compound  space group  case  theory  remark  result
dried non-crystalline SiO2 with strained, surface-exposed Si and free OH at an areal density of 1.4 nm⁻²  -  C atom (in CH3O; bonded to 3 H and O) of reacted SiPh(OMe)3 (split into C8H11O2Si (on O) and CH3O (on Si)), surface concentration Γ = 0.69 nm⁻²  r²SCAN ΔSCF on r²SCAN+rVV10 geometries  not checked against measurements; one small patch, and a learned potential made the glass; the surface is metastable, as it has a lower form; other products may be lower  core-level C 1s binding-energy shift (relative to C bonded to 3 H and O in gaseous SiPh(OMe)3) -0.54 eV; initial-state part of the C 1s shift (relative to C bonded to 3 H and O in gaseous SiPh(OMe)3) 0.11 eV; final-state (screening) part of the C 1s shift (relative to C bonded to 3 H and O in gaseous SiPh(OMe)3) -0.65 eV
CH3C(CH2)CHC(CH2)CH2 adsorbed on Ru(10-15)  -  -  RPBE//rev-vdW-DF2  the same calculation in rev-vdW-DF2 missed its lab check  reaction energy of formation from gaseous CH4 and gaseous H2 6.39 eV
a 5-atom W cluster on bare MgO(100)  -  lowest form found, unreacted with the surface  r²SCAN+rVV10  this method missed its lab check  energy per atom to break the cluster up completely into isolated adatoms on the surface 3.34 eV; energy cost of splitting off one atom as an isolated adatom 4.82 eV; formation energy per atom relative to the bulk metal 3.64 eV; energy released per atom on forming the adsorbed cluster from free gas-phase atoms (positive if exothermic) 4.72 eV; fragmentation energy into adsorbed clusters of 3 and 2 atoms 5.74 eV
otherwise H-covered 4H-SiC(000-1) with bilayer steps  -  reaction SiH3* + H* → SiH2* + H2(g) (elimination from an adsorbed fragment; the group's H leaves with the other site's H, and its Si atom bonds to that site) at an atom of a step's edge and a top atom bonded to it (Si-SiH3 and C-H), 2.62 nm² cell  rev-vdW-DF2//r²SCAN+rVV10  not checked against measurements  activation energy 3.66 eV; reverse barrier from the adsorbed products 1.73 eV
amorphous SiBCN with 8% H (modelled as Si28B24N54C8H10)  -  reaction Si-C + HBr → Si-Br + H-C of one molecule with one Si-C bond, at one 1.89 Å bond picked for a low transition state and as typical, with the attacked Si bonded to 2 N and 2 C, and the leaving C to 1 B and 3 Si at angles of 81°, 103° and 115° to the bond  r²SCAN+rVV10  this method missed its lab check on reaction energies; the glass is a bond-switching model; other bonds change too; this glass's gap and easiest reactions may be those of defects; the molecule splits at another bond first  energy of the product minus that of the free molecule plus the empty glass -0.06 eV
tetragonal perovskite lead titanium oxide  -  As_O defect, lattice site of multiplicity 1 and Wyckoff letter b, bonded to 1 Ti, bond lengths averaging 1.76 Å  G0W0 from r²SCAN + r²SCAN relaxation energies  a charge may not be stable; the host's gap is unsure; not converged with the cell's size; not checked against measurements  (0/-) CTL above the VBM 1.65 eV
gaseous InMe(OMe)2  -  name: dimethoxo(methyl)indium  r²SCAN-D4//ωB97X-D3(BJ)  not checked against measurements  adiabatic ionization energy 8.26 eV; EA (adiabatic) 1.10 eV; anion vertical electron detachment energy (VEDE) 1.86 eV
Mo (molybdenum)  Im-3m  O–vacancy complex, O coordinated by 5 Mo, vacancy formation energy included, O referenced to gas-phase O2  r2SCAN  not checked against measurements  solution energy without ZPE correction 0.14 eV; ZPE-corrected solution energy 0.17 eV
gas-phase DEA channel Ru(CO)4(PH3) + e⁻ → Ru(CO)4⁻ + PH3  -  -  r²SCAN-D4//ωB97X-D3(BJ)  not checked against measurements  0 K thermochemical threshold energy -0.87 eV
gas-phase reaction VOCl3 + H2O → VOCl2(OH) + HCl  -  -  CCSD(T)//PBE0-D3(BJ)  not checked against measurements; the barrier from the reactants' complex may be much higher  ΔH‡ (298 K), one step, relative to separated reactants 59.7 kJ mol⁻¹
an isolated pair of neutral Mn and Ag atoms  -  lowest electronic state found, spin-unrestricted  scalar-relativistic r²SCAN  -  total spin squared ⟨S²⟩ at an interatomic distance of 0.25 Å 2.05; total spin squared ⟨S²⟩ at an interatomic distance of 0.3 Å 2.00; total spin squared ⟨S²⟩ at an interatomic distance of 0.35 Å 2.01; total spin squared ⟨S²⟩ at an interatomic distance of 0.4 Å 2.01; total spin squared ⟨S²⟩ at an interatomic distance of 0.45 Å 2.01; total spin squared ⟨S²⟩ at an interatomic distance of 0.5 Å 2.01
Ru atom occupying an Zr site in amorphous Zr41Si11N48  -  site average  PBEsol on r²SCAN geometries  not checked against measurements; a learned potential made the glass  E_sub with μ_Ru and μ_Zr set to the bulk elements 4.03 eV
the Si adatom on Ni/Si-terminated MnP-type NiSi(010)  -  ideal cut  r2SCAN  this method missed its lab check on pure metals' adatoms; its lowest form is Si on Ni's site plus Ni adatom; this ideal face wouldn't be stable in equilibrium  Em∥, migration barrier in the [100] direction 0.63 eV; hopping barrier along [100] measured from the deepest metastable state on the hop path 0.42 eV; diffusion barrier Em perpendicular to [100] 1.03 eV; relative saddle energy (path ⊥ [100], unreconstructed defect taken as zero) 0.82 eV
Si3N4 in the amorphous state  -  reaction Si-N + NH3 → Si-NH2 + H-N of one molecule with one Si-N bond, for one 1.8 Å Si–N bond chosen for its low-energy transition state, attacked Si coordinated by 4 N, leaving N by 3 Si, Si–N–Si angles 114° and 115° to that bond  transition-state theory on r²SCAN+rVV10  not checked against measurements; a learned potential made the glass; other bonds change too; includes the molecule's move from another atom, where it may react more easily; the attacked bond doesn't fully break; no tunnelling or back reaction  pre-exponential factor including the ZPE term at 25 °C (log10 of the value in s⁻¹) 14.2; common logarithm of the rate constant in s⁻¹ at T = 400 °C, given a molecule neighboring the bond 1.1; pre-exponential factor including the ZPE term at 400 °C (log10 of the value in s⁻¹) 13.5; common logarithm of the rate constant in s⁻¹ at T = 900 °C, given a molecule neighboring the bond 6.2; pre-exponential factor including the ZPE term at 900 °C (log10 of the value in s⁻¹) 13.3
Ga0.75Sc0.25N (wurtzite), Lu content 16.7% of cation sites  -  cell relaxed to zero stress, single Ga28Sc12Lu8N48 SQS, all units switched together via the layered hexagonal phase  LDA  not checked against measurements  activation barrier for ferroelectric switching 134.2 meV per formula unit; ΔE between final and initial polarization states, E_final − E_initial, with dopants kept on their original sites -1.0 meV per formula unit; half the switched polarization along c 107.7 μC/cm²
free-standing HfO2 slab (parent phase: polar orthorhombic Pca21, orientation: (011), cation layers: 8)  -  polar axis c, with 1 × (O²⁻ added on the positive face and O²⁻ taken off on the negative face) per 37 Å² cell  r²SCAN+rVV10  not checked against measurements; it may have no barrier to the lower form; only metastable; the k-mesh can miss a band edge  ionization energy at the positive polar face 6.93 eV; ionization energy of the negative polar surface 5.26 eV; electron affinity χ of the positively poled surface 3.37 eV; electron affinity (EA) on the face with negative polarisation charge 1.69 eV; calculated Eg (counting any surface states) 3.6 eV
CuAu-I ordered InGaAs2  -  nickel interstitial migration, an ordered alloy, path: the lowest for long-range travel, charge 0  HSE06  not checked against measurements  diffusion energy barrier 0.52 eV
isolated O⁰–Ar⁰ atom pair  -  lowest-energy electronic solution found, vs. two non-interacting atoms  scalar-relativistic MP2  not checked against measurements  pair potential V(r) at r = 2.4 Å 0.228 eV; pair potential V(r) at r = 2.6 Å 0.089 eV; pair potential V(r) at r = 2.8 Å 0.027 eV
gas-phase reaction Sr(NEtMe)2 → Sr(NEtMe) + NEtMe  -  -  a collision-limit estimate on CCSD(T)//PBE0-D3(BJ)  not checked against measurements  upper bound on log10(k∞/s⁻¹) at 200 °C -9.2; upper bound on log10(k∞/s⁻¹) at 300 °C -4.1; upper bound on log10(k∞/s⁻¹) at 400 °C -0.5
diamond (carbon)  -  V_C–V_C complex, most stable geometry for each charge state  HSE06  the spin is unsure  relaxation volume for q = -1, EF at the VBM -0.2 Å³; V_rel (q = -1, EF = CBM) -1.1 Å³; minimum dE_f/dε over defect orientations for biaxial tensile strain in the (001) plane, q = -1, EF at the VBM -34 meV/%; max. slope of formation energy vs. (001) biaxial tensile strain across orientational variants of the defect, q = -1, EF = VBM 35 meV/%; rate of change of the formation energy with uniaxial-stress tensile strain along [110], q = -1, Fermi energy at the valence band edge, lowest value over orientations -55 meV/%; maximum strain derivative of the defect formation energy over orientations, uniaxial tension along [110], charge state -1, Fermi level at the VBM 34 meV/%
the gas-phase dissociative electron attachment e⁻ + AlH(SiMe3) → Al(SiMe3) + H⁻  -  -  r²SCAN-D4//ωB97X-D3(BJ)  not checked against measurements  0 K thermochemical threshold energy 1.90 eV
GaN (wurtzite), Y content 16.7% of cation sites  -  0 GPa, Ga40Y8N48 quasirandom supercell, single configuration  r2SCAN  the same calculation in r2SCAN+rVV10 missed its lab check  ε∞ (E ⊥ c) 5.74; ion-clamped dielectric constant parallel to c 5.84
gas-phase reaction In(OiPr)3 + NH3 → In(NH2)(OiPr)2 + iPrOH  -  -  PBE0-D3(BJ)  -  magnitude of the imaginary frequency at the transition state 1083 cm⁻¹; internuclear distance of the partially broken N-H bond in the activated complex 1.336 angstrom; internuclear distance of the partially broken In-O bond in the activated complex 2.192 angstrom; r‡(O···H), forming 1.187 angstrom; r‡(In···N), forming 2.158 angstrom
amorphous In-Ga-Zn oxide (In:Ga:Zn = 4:1:1)  -  In atom (bonded to 5 O at 2.05 to 2.19 Å), defect-free, quenched sample 2  r²SCAN with semicore states  such values missed their lab check, which had only other elements; a learned potential made the glass; the sign means little, as η is near 1  ¹¹⁵In nuclear quadrupole coupling constant (C_Q) -98 MHz